Calculated properties

MgLa₂ (Cmcm), -1% equibiaxial strain in (001) by r2SCAN (remark: without LO-TO splitting) -> highest phonon wavenumber at q = 0 (without LO–TO splitting) 200 cm⁻¹
AlB₄N₅ (I-4m2), +1% uniaxial deformation along [110] by PBEsol -> frequency of the lowest Γ-point optical mode (negative values denote imaginary frequencies) 243.2 cm⁻¹, κ_l,avg (300 K) 239.3 W m-1 K-1, basal-plane (⊥ c) lattice thermal conductivity at room temperature 294.9 W m-1 K-1, isotropic average of the lattice thermal conductivity tensor at room temperature in the absence of isotopic disorder 277.4 W m-1 K-1
K₂NaAs (F-43m) by PBEsol (remark: without LO-TO splitting) -> highest phonon wavenumber at q = 0 (without LO–TO splitting) 143 cm⁻¹
ScLaPt₂Al₂ (P-3m1), at a pressure of 12 GPa by MACE-MPA-0 (machine-learned potential) -> frequency of the lowest Γ-point optical mode (negative values denote imaginary frequencies) 78.25 cm⁻¹
Ca₄NPTe (Cmcm) by PBEsol -> polycrystalline transverse sound velocity 3.277 km/s, θ_D from the mean sound velocity 377.7 K
NaInTe₂ (I-42d) by PET-OMat-S (machine-learned potential) -> heat of formation -0.61 eV atom⁻¹
InAl5As3P3 (P3m1) by r2SCAN (remark: without LO-TO splitting) -> highest phonon wavenumber at q = 0 (without LO–TO splitting) 463 cm⁻¹
TeS (P1), -3% biaxial strain in the (001) plane, other dimensions held by PBEsol (remark: doubtful) -> static dielectric constant ε_0 47.7